tetragonal TlInSe2 [I4/mcm] was studied in PBE+D3, where its enthalpy of formation equals -0.52 eV per atom.

Within revPBE+D3, monoclinic cupric fluoride is found to have an enthalpy of formation of -1.31 eV per atom. Measurements on it find a formation enthalpy of -126.9 kcal/mol (298 K).